Calculated properties

orthorhombic Ni3Sb, (100) face, thickness t = 8.6 Å
functional: PBE
work function φ: 4.67 eV

HfSn3O8 in Cmmm, (010) face, thickness t = 3.4 Å
functional: r2SCAN
work function φ: 6.16 eV

CaMg, thin (11-20)-oriented layer, ~7 Å thick ({110} of the parent cubic lattice), outermost Ca replaced by Li
functional: LDA
work function φ: 3.35 eV

Ni3S2, thin (10-11)-oriented layer, roughly 8 angstroms thick
functional: PBEsol
work function φ: 4.40 eV

MnBi in P63/mmc, (10-10) surface, 3.7 Å film
functional: WC
work function φ: 4.14 eV

ZrTiGe2Si2 in C2, (100) surface, 6.6 Å film
functional: r2SCAN
work function φ: 4.12 eV

TiHfCN in P4/mmm, (110) face, thickness t = 4.4 Å
functional: PBE
work function φ: 2.76 eV

ZrTi2N3 in Immm, (001) face, thickness t = 9.3 Å
functional: PBE
work function φ: 3.36 eV

PdNiSi2 in P21/m, (001) face, thickness t = 17.8 Å
functional: PBEsol
work function φ: 4.57 eV

ordered Ga0.5Al0.5 in R-3m, (10-10) face, thickness t = 10.0 Å
functional: PBE
work function φ: 4.10 eV

TiPtCuAl3 in Amm2, (010) face, thickness t = 3.7 Å
functional: r2SCAN
work function φ: 3.99 eV

RuNiAl2 in P4/mmm, (110) face, thickness t = 8.5 Å
functional: vdW-DF-cx
work function φ: 4.73 eV

WMo2 in P-3m1, (0001) face, thickness t = 13.6 Å
functional: r²SCAN+rVV10
work function φ: 4.21 eV

CaF2-type CoSi2, (111) face, thickness t = 9.3 Å
functional: LDA
work function φ: 5.38 eV
measured: CoSi2 (Fm-3m): work function 4.62 eV (polycrystal)

Fe2Ni in Cmme, (110) surface, 4.6 Å film
functional: r2SCAN
remark: doubtful: the cells may differ in a second way, such as a distortion that only some of them made, so their differences needn't come from the stated change
work function φ: 4.36 eV

h-TiAl2, (010) face, thickness t = 18.2 Å
functional: PBE
work function φ: 4.25 eV

alpha-MnTe in P63/mmc, (10-10) surface, 7.3 Å film
functional: LDA
remark: not the ground state
work function φ: 4.82 eV
measured: MnTe (P63/mmc): work function 5.14 eV (film, UPS)

PdSn4 in Ccce, (001) face, thickness t = 9.8 Å
functional: revPBE
work function φ: 3.95 eV

SrInAl2Sb in P3m1, (11-20) face, thickness t = 6.8 Å
functional: PBE
work function φ: 3.63 eV

Cu3Sb, thin (100)-oriented layer, ~9 Å thick, outermost Cu replaced by Li
functional: r2SCAN
work function φ: 3.63 eV

Zr2VN3 in P-3m1, (10-10) surface, 8.1 Å film
functional: PBEsol
remark: doubtful
work function φ: 3.38 eV

CoCu in C2/m, (100) face, thickness t = 20.6 Å
functional: PBE
work function φ: 4.86 eV

MgYGa in P-62m, (10-10) face, thickness t = 18.5 Å
functional: r2SCAN
work function φ: 3.29 eV

Re3Ni, thin (0001)-oriented layer, ~9 Å thick, outermost Ni replaced by Pt
functional: PBE
work function φ: 5.38 eV

NiSi2 in Fm-3m, (110) face, thickness t = 5.7 Å
functional: PBE
work function φ: 4.86 eV
measured: NiSi2 (Fm-3m): work function 5.03 eV

Ga2NAs in R3m, (11-20) face, thickness t = 5.4 Å
functional: PBE
work function φ: 4.28 eV

Nb2C, thin (10-10)-oriented layer, ~8 Å thick, outermost Nb replaced by W
functional: LDA
work function φ: 3.97 eV

VSnSe4 in C2/m, 2D sheet, 2 ML
functional: PBE+D3(BJ)
work function φ: 5.38 eV

SrB6 in Pm-3m, (110) face, thickness t = 5.9 Å
functional: r2SCAN
remark: doubtful
work function φ: 4.87 eV
measured: SrB6 (Pm-3m): work function 2.67 eV (thermionic emitter)

Ag2Al3 in C2/m, (001) face, thickness t = 5.0 Å
functional: RPBE
work function φ: 4.00 eV

TiNbSi4 in Amm2, (010) face, thickness t = 3.5 Å
functional: PBE
work function φ: 4.81 eV

PtNiGe in Pmmn, (100) face, thickness t = 4.2 Å
functional: vdW-DF-C09
work function φ: 4.81 eV